Task: estimate the r²SCAN result for Sc-doped GaN (P63mc, 1.39% of Ga sites substituted, 6.1×10²⁰ cm⁻³) (regularly spaced neutral dopants, constrained to the pristine r2SCAN cell, no SO coupling) (remark: not checked against measurements).
Answer: mean E − E_VBM of the Sc d level in the CB 4.77 eV, E_min − E_VBM for the Sc d level in the conduction band 4.59 eV, top of the Sc d states in the conduction band, measured from the valence band maximum 5.25 eV, occupancy of the Sc d level in the conduction band 0.0 % and degree of localisation on Sc of the Sc d level in the conduction band 47 %